First-principles data

[DFT-r2SCAN] Hf3GaPbB3 (space group P321): shear modulus = 106 GPa, Young's modulus = 254 GPa
[DFT-r2SCAN] NaSr₄YAlCm(BO₃)₆ (space group P1, no. 1): shear modulus = 47 GPa, Young's modulus = 121 GPa
[r²SCAN+rVV10] Ba1 La1 Zn3 (space group Cmcm, no. 63): shear modulus = 10 GPa, Young's modulus = 26 GPa
[r²SCAN+rVV10] BiMnSbSeS3 (space group Cmc21): shear modulus = 15 GPa, Young's modulus = 40 GPa
[DFT-r2SCAN] full-Heusler Ru₂TiSi: shear modulus = 149 GPa, Young's modulus = 377 GPa
[DFT-r2SCAN] C5 Hf1 Sc1 W3 (space group Pmm2, no. 25): shear modulus = 205 GPa, Young's modulus = 505 GPa
[r²SCAN+rVV10] NbPdSi (space group Pnma): shear modulus = 93 GPa, Young's modulus = 243 GPa
[DFT-r2SCAN] Na2 O5 Si2 (space group I4̄, no. 82): shear modulus = 25 GPa, Young's modulus = 61 GPa; vs measured: Na2 O5 Si2 (amorphous): shear modulus 22.9 GPa, Young's modulus 60.3 GPa
[DFT-r2SCAN] Cu1 La1 Sb2 (space group P4/nmm, no. 129): shear modulus = 15 GPa, Young's modulus = 41 GPa
[DFT-PBEsol] Bi1 Ru4 Sc1 Ti2 (space group I4/mmm, no. 139): shear modulus = 101 GPa, Young's modulus = 259 GPa
[DFT-r2SCAN] Ga1 Ge1 O3 (space group P3̄1m, no. 162): shear modulus = 64 GPa, Young's modulus = 165 GPa
[DFT-r2SCAN] CsC6 (space group P63/mmc): shear modulus = 72 GPa, Young's modulus = 179 GPa
[DFT-r2SCAN] H6 K2 Li1 Y1 (space group Fm3̄m, no. 225): shear modulus = 14 GPa, Young's modulus = 35 GPa
[DFT-r2SCAN] Sc4N3H3 (space group C2/m): shear modulus = 86 GPa, Young's modulus = 213 GPa
[r²SCAN+rVV10] Ag2 Al2 Be3 Te8 Zn1 (space group P1, no. 1): shear modulus = 25 GPa, Young's modulus = 66 GPa
[r²SCAN+rVV10] As1 Se1 Si1 (space group C2, no. 5): shear modulus = 18 GPa, Young's modulus = 44 GPa